First-principles data

In at the Σ13 (431) symmetric tilt grain boundary about [-111] in bcc Mo, Γ = 1/1.01 atoms/nm² by PBEsol (remark: the same calculation in r2SCAN missed its lab check) -> segregation energy from a substitutional site in bulk Mo (negative if bound) (most stable site) -0.78 eV